Computed values

| Formula | Case | Theory | Remark | Shortest adsorbate-to-substrate O–Mo bond distance [angstrom] | Adsorbate C–H bond length [angstrom] | Adsorbate C–O bond length [angstrom] |
|---|---|---|---|---|---|---|
| CH3O(ads) on PhEt/Mo(110) (PhEt coverage 1.7 nm⁻²) | 1.75 nm² cell, PhEt: ethylbenzene | rev-vdW-DF2 | the search may have missed a lower arrangement of the layer | 2.13 | 1.10 | 1.43 |